{"formula": "La3Au3Bi2Sb2", "sg": "I213", "xc": "HSE06 hybrid DFT", "calculated E_gap [eV]": 0.80}
{"formula": "InGa3BiSb3", "sg": "R3m", "xc": "r2SCAN meta-GGA", "E_f [eV per atom]": -0.17}
{"formula": "Bi2Te3", "sg": "P63/mmc", "xc": "HSE06 with spin-orbit coupling", "HSE06 band gap including spin–orbit coupling [eV]": 0.35, "signed inversion gap at the HSE06 level (positive if normal, negative if inverted) [eV]": -0.40, "topological energy gap from the HSE06 hybrid functional [eV]": 0.35}
{"formula": "ScNbO4", "sg": "I-4m2", "case": "gap: HSE06, wavelength: 193, thickness: 500", "xc": "r²SCAN with independent particles and HSE06's gap", "variation of the optical absorption onset with polarisation [eV]": 1.07, "α at λ = 193 nm [per μm]": 75.18, "maximum theoretical power conversion efficiency (PCE) of a solar absorber layer 500 nm thick [%]": 0.2, "ion-clamped dielectric constant within the independent-particle approximation (IPA)": 4.45, "Abbe number": 23.3}